Computed values

compound & system & theory & remark & result \\
\hline
the reaction Al(N(CH3)2)F2* → Al(N(CH3)2)F* + F* on Al/Ni-terminated NiAl(110) & - & r²SCAN+rVV10//rev-vdW-DF2 & this method puts whole depositions too far uphill & ΔE$_{r}$ (each adsorbed species calculated separately) 0.89 eV \\
reaction Si2* → 2 Si* on Si-terminated TaSi2(10-12) & - & RPBE//rev-vdW-DF2 & not checked against measurements; the surface itself rearranges & ΔE$_{r}$ (each adsorbed species calculated separately) 0.15 eV \\
CCHCHCHCHC* → CCHCHCCHC* + H* on Rh(111) & - & RPBE//rev-vdW-DF2 & not checked against measurements & ΔE$_{r}$ (each adsorbed species calculated separately) 0.29 eV \\
Mo(110) whose terrace holds 5.4 Cl atoms per nm² & etch step *MoO2 + *Cl → MoO2Cl(g) (the Mo is an adatom, and takes Cl from the terrace), surface unit cell of 1.12 nm² & r²SCAN+rVV10 & not checked against measurements; the initial surface has a lower form; the product is barely a minimum & energy of reaction to the adsorbed products, desorption energy not included 0.05 eV \\
CH$_{2}$NC(CH$_{3}$)NC* → CHNC(CH$_{3}$)NC* + H* on Ru(0001) & - & rev-vdW-DF2 & not checked against measurements & ΔE$_{r}$ (each adsorbed species calculated separately) -0.36 eV \\
clean (111) facet of Cu & reaction Ru(tmm)(CO)3 → Ru(tmm)(CO)2* + CO* (Ru(tmm)(CO)3 = tricarbonyl(trimethylenemethane)ruthenium) at a full inhibitor layer of 1-hexyne (bound by BuCCH → C6H9* + ½ H2; 6.1 per nm²), less one molecule per cell,, 1.48 nm² surface unit cell & r²SCAN+rVV10 & not checked against measurements; the inhibitors move aside, over an unknown barrier & reaction energy to the adsorbed products, relative to the separated reactants 0.05 eV \\
amorphous Si3N4 with 4.3 NH2 and 4.3 NH per nm² & reaction N-H* + AlHMe2 → N-AlMe2* + H2 (AlHMe2 = hydridodimethylaluminium), 1.16 nm² cell & r²SCAN+rVV10 & not checked against measurements; its edge-sharing tetrahedra may be unusually reactive; one patch of a glass that a learned potential made; the slab has a lower form & overall energy change of reaction from isolated reactants to isolated products -2.10 eV \\
reaction Ni(dmap)* → Ni(CH3N(CH3)CHCH(CH3)O)* + H* on Ni/Si-terminated NiSi(111) & dmap: 1-dimethylamino-2-propoxide & r²SCAN+rVV10//rev-vdW-DF2 & this method puts whole depositions too far uphill & ΔE$_{r}$ (each adsorbed species calculated separately) 0.14 eV \\
OH-terminated amorphous SiO$_{2}$ (4.1 OH nm⁻²) & reaction O-H* + Hf(NMe2)4 → O-Hf(NMe2)3* + HNMe2 (Hf(NMe2)4 = tetrakis(dimethylamido)hafnium) at a full inhibitor layer of butylphosphonic acid (bound by BuPO3H2 + OH* → PC4H10O3* + H2O; 3.4 per nm²), less one molecule per cell,, 1.45 nm² surface unit cell & ωB97M-V//r²SCAN+rVV10 & not checked against measurements; one patch of a glass that a learned potential made; the separated products may be too high; the slab has a lower form & overall energy change of reaction from isolated reactants to isolated products -1.21 eV \\
the reaction Mo(CO)* → Mo* + CO* on Mo/N-terminated β-Mo2N(001) & - & RPBE//rev-vdW-DF2 & this method puts whole depositions too far uphill & ΔE$_{r}$ (each adsorbed species calculated separately) 0.17 eV \\
scission of surface-bound Hf(NH$_{2}$)Cl into surface-bound HfCl and NH$_{2}$ on the Hf/N termination of HfN(100) & - & r²SCAN+rVV10//rev-vdW-DF2 & this method puts whole depositions too far uphill; the program warned about an electronic state & ΔE$_{r}$ (each adsorbed species calculated separately) 1.36 eV \\
bare TiN(100) & reaction SiMe3(NEt2) → C7H18NSi* + H* (by C-H scission, with the H going to the surface's N; SiMe3(NEt2) = (diethylamino)trimethylsilane), 1.16 nm² cell & rev-vdW-DF2//r²SCAN+rVV10 & not checked against measurements & reaction energy to the adsorbed products, relative to the separated reactants 0.22 eV \\